First-principles data

vdW-DF-C09 run on In₂Al₂B₃N₇ [Imm2] finished: mean electron mass = 0.31 m_e